{"formula": "HP-Bi2O3", "sg": "P31c", "xc": "DFT (r2SCAN)", "no": 2.514, "n (E ∥ c)": 2.551, "experiment": "Bi2O3 (cubic): refractive index = 2.42 (at 589 nm); Bi2O3 (α (bismite), P21/c): refractive index = 2.42 (at 589 nm)"}